Computed values

cubic Cs2MgFe(CN)6 in Fm-3m
functional: r2SCAN+rVV10
net magnetic moment μ: 0.00 μB per atom

trigonal MgZnO2 in P3m1, sodium atom occupying a magnesium lattice site (Na_{Mg})
functional: the study of a defect (r2SCAN, against HSE06's band edges, with one trapped carrier's self-interaction removed)
defect formation energy (DFE) with EF at the center of the band gap, under defect-favoring growth conditions: 0.76 eV

triclinic W11Al4 in P-1
functional: r²SCAN
crystallographic density Dx: 15.15 g/cm^3
decomposition energy ΔEd (compound minus competing phases): 76 meV/atom
cohesive energy per atom: 6.81 eV atom⁻¹
DOS at the Fermi level: 0.50 per eV per atom

Hf2Ge in I4/mcm, (312) surface
functional: r²SCAN
vacuum work function: 3.87 eV